Ba2 Ni1 Rh1 Sn4 (Amm2) / r2SCAN / real dielectric function ε1(633 nm): 3.5 / imaginary part of the dielectric constant at a wavelength of 633 nm: 11
C16H16 (P-4n2) / r2SCAN+rVV10 / electron density-of-states effective mass: 1.2 m₀ / electron effective density of states (Nc) at 300 K: 3.4e+19 cm⁻³ / energy separation to the next conduction band: 0.05 eV / hole eff. mass: 10 m₀ / valence band DOS mass: 20 m₀ / hole effective density of states (Nv) at 300 K: 2.2e+21 cm⁻³
Rh1 S2 Se1 Y4 (P2/m) / r2SCAN / lightness (L*): 66 / a* value: -8 / b*: -1 / CIELAB chroma C*: 8
Br2 Fr1 (I4/mmm) / r2SCAN+rVV10 / electron density-of-states effective mass: 2.3 m₀ / electron effective density of states (Nc) at 300 K: 8.7e+19 cm⁻³ / energy separation to the next conduction band: 2.18 eV / hole eff. mass: 1.1 m₀ / valence band DOS mass: 4.7 m₀ / hole effective density of states (Nv) at 300 K: 2.6e+20 cm⁻³